{"formula": "Ba1 P1 Se3", "sg": "P2₁/c, No. 14", "xc": "PBE", "shortest distance between two atoms [Å]": 2.204}